First-principles data

β-Si₃N₄(0001) surface with 6.0 NH₂/nm² and 6.0 NH/nm², reaction N-InMe2* + N2H4 → N-InMe(NHNH2)* + CH4 (co-reactant's ligand exchange; following N-H* + InMe3 → N-InMe2* + CH4; the grafted In is bonded to one N and two NH2 of the surface), 1.50 nm² cell by r2SCAN+rVV10 -> ZPE correction to the TS energy (relative to separated reactants) -0.15 eV, ΔZPVE from isolated reactants to isolated products -0.07 eV
α-cristobalite SiO₂(101) surface with a coverage of 4.9 Cl/nm², etch step (*O)SiCl3 + HF(g) → *OH + SiCl3F(g) (HF breaking the last Si-O back bond; once the site has reacted with 2 HCl), 1.63 nm² cell by HSE06-D3(BJ)//r2SCAN+rVV10 with a ωB97M-V cluster correction (remark: r2SCAN+rVV10 missed its lab check on barriers) -> barrier height ΔE‡ above the adsorbed pre-reaction complex 0.91 eV, relative TS energy (separated reactants = 0) 0.66 eV, reverse barrier from the adsorbed products 1.03 eV, overall energy barrier (largest increase from any state to a subsequent one, including desorption) 0.91 eV
indium gallium oxide (amorphous, 3 In per 1 Ga), O atom (bonded to 4 In; 3.57 Å from the defect) at an O vacancy holding one H (charge +1; as H on metal; the missing O was bonded to 4 In; nearest metals In at 1.9 Å, In at 2.3 Å, In at 2.6 Å, In at 2.8 Å and In at 3.3 Å) by LAK on r2SCAN geometries (remark: such values missed their lab check; a learned potential made the glass) -> ¹⁷O quadrupolar coupling constant C_Q -2.57 MHz
BN (F4̄3m, No. 216), Si_B-Be_B complex, in its lowest form at each charge by hybrid DFT (HSE06) (remark: not checked against measurements) -> Ω_rel at q = 0 9.0 Å^3, (dE_f/dε_∥)_min over orientations, (001) biaxial strain, tension positive, q = 0 -363 meV/%, maximum dE_f/dε over defect orientations for biaxial tensile strain in the (001) plane, charge state 0 -338 meV/%, rate of change of the formation energy with uniaxial-stress tensile strain along [110], q = 0, lowest value over orientations -190 meV/%, dE_f/dε for uniaxial stress ∥ [110] (ε > 0 in tension, q = 0, max. over orientations) -162 meV/%
gas-phase reaction Ru(cyclo[CHCHCHCHN])(EtCp) + Si(NH2)4 → Ru(cyclo[CHCHCHCHN])(NH2) + Si(NH2)3(cyclo[C(CH2CH3)CHCHCHCH]), second reactant: a molecular model of an amino group; surface modeled: silicon nitride by PW6B95-D3(BJ)//ωB97X-D3(BJ) (remark: not checked against measurements) -> enthalpy change at 298 K from the separated reactants to the singlet activated complex of step 2 of 2 241.1 kJ mol⁻¹
baddeleyite-type HfO₂, Mg_Hf, charge +1, 1 unpaired electron, no free-carrier scattering, 1e20 defects/cm³, averaged over directions by HSE06 (partly with r2SCAN force constants) + T-matrix and Boltzmann transport (remark: the same calculation in r2SCAN missed its lab check on dopants that give free carriers; the defect's scattering is probably a little low; leaves out scattering by the defect's spin or reorientation; the host's anharmonic force constants fit less well than usual) -> lattice thermal conductivity at 300 K with defect scattering from force-constant changes only 8.74 W/m·K
β-Ga₂O₃ (C2/m) with substitutional I_O at a concentration of 3.2×10²¹ cm⁻³ (5.56% of O sites), periodic array of neutral dopants, site beside 3 Ga (1 of them tetrahedral), at the undoped r2SCAN lattice, no spin-orbit coupling by DFT (r2SCAN) (remark: not checked against measurements; the valence band edge is ill-defined) -> calculated mean energy of the I p in-gap level relative to the valence band maximum 0.64 eV, calculated bottom of the I p in-gap level, above E_VBM -0.03 eV, calculated maximum energy of the I p level in the gap above the VBM 1.10 eV, degree of filling of the iodine p level in the forbidden gap 100 %, share on I of the I p level in the gap 39 %
amorphous Hf2Si2O5N2, reaction Si-O + H2 → Si-H + H-O of one molecule with one Si-O bond, at one 1.59 Å bond picked as typical, with the attacked Si bonded to 2 O and 2 N, and the leaving O to 1 Si and 1 Hf at an angle of 171° to the bond by r2SCAN+rVV10 (remark: not checked against measurements; a learned potential made the glass; the search is unsure in glasses with a metal) -> pre-reaction complex (PRC) formation energy from the free gas molecule and the empty glass host -0.29 eV
hydroxyl-covered β-Ga₂O₃(010) surface bearing 5.8 terminal and 5.8 bridging OH groups nm⁻², reaction O-In(acac)2* + H2O → O-In(OH)(acac)* + Hacac (co-reactant's ligand exchange; following O-H* + In(acac)3 → O-In(acac)2* + Hacac; the grafted In is bonded to one O and two OH of the surface), 1.37 nm² cell by r2SCAN+rVV10 (remark: this method missed its lab check on barriers; a higher saddle may lie on the way; a lower path may exist; the barrier may be largely the molecule's release from another site; the reference surface relaxed to a lower form) -> ΔE‡ (from the adsorbed state) 1.67 eV, saddle-point energy relative to the separated reactants 0.64 eV, ΔE‡_rev (referenced to an intermediate) 0.50 eV
oxygen-deficient, aluminum-doped ZrO₂ in the tetragonal P42/nmc structure (compensating vacancies on 3.12% of O sites, dopants on 12.5% of cation sites and filling one by one the adjacent cation layers stacked along b of the polar cell), stress-free, Zr28Al4O62 cell by DFT (PBEsol) (remark: the same calculation in r2SCAN+rVV10 missed its lab check; the polar phase is strongly distorted) -> energy relative to the polar orthorhombic Pca2_1 phase -29.6 meV per formula unit
interstitially incorporated Be in amorphous W₆₄B₂₀N₁₆, relaxed from the largest voids, mean over sites by PBEsol on r2SCAN geometries (remark: not checked against measurements; a learned potential made the glass) -> formation energy in the Be-rich limit (bulk Be reference) -0.42 eV
(101̄0)-cut slab of B4 (wurtzite, P63mc) AlN with 6 cationic layers and vacuum on both sides, 3×2 cell, bare, doped with 1 In for Al per 92 Å² cell, dopants in the second cation layer by one-shot HSE06 on r2SCAN+rVV10 orbitals and geometries (remark: the same calculation in r2SCAN+rVV10 missed its lab check) -> segregation energy of In from the film's middle, negative if favorable -0.121 eV per In
adsorbate-free AlN(101̄0), reaction B(C2H5)3(g) → B(C2H5)2* + C2H5* (dissociative adsorption; B(C2H5)2 goes to the N atom and C2H5 to the Al atom) at two top atoms that face each other across a trough (bare Al and bare N), 1.23 nm² cell by r2SCAN+rVV10 (remark: charges from the smooth valence density) -> atoms-in-molecules (Bader) charge on the reacting aluminum in the activated complex 2.38 e, atoms-in-molecules (Bader) charge on the reacting nitrogen in the activated complex -2.36 e, atoms-in-molecules (Bader) charge on the reacting boron in the activated complex 1.96 e, atoms-in-molecules (Bader) charge on the reacting carbon in the activated complex -0.62 e
BAs (F-43m) with Se on 1.56% of the As sites (5.7×10²⁰ cm⁻³), periodic array of neutral dopants, at the undoped r2SCAN lattice, no spin-orbit coupling by HSE06 on r2SCAN geometries (remark: this method missed its lab check) -> calculated energy gap change due to doping, between the band edges of host character -0.039 eV
Si-Si bond cleavage in SiF₃-Si(OH)₃ (a cluster model of silicon) by F⁻ in aqueous solution, 3 further explicit waters, etchant at 1 mol/L, associative path by PBE0-D3(BJ)/SMD//B3LYP-D4 (remark: this method missed its lab check; the change with temperature is unreliable) -> log10 of the per-bond transition state theory rate in s⁻¹ at 80 °C in 1 M etchant -3.2
CH₃OH* → CH₃O* + H* on Mo(110) precovered with 1.7 C₆H₆/nm², 1.75 nm² cell by rev-vdW-DF2 (remark: not checked against measurements) -> reaction energy with each species adsorbed separately -1.55 eV